We ran r2SCAN+SOC on ordered In₀.₂₅Ga₀.₇₅Sb₀.₇₅As₀.₂₅ [Pmm2, orthorhombic] (remark: doubtful: it includes the strain energy of another functional's geometry) and found that its enthalpy of mixing ΔH_mix from the Pmm2 end members InGa₃As₄ and InGa₃Sb₄ is 27.12 meV atom⁻¹.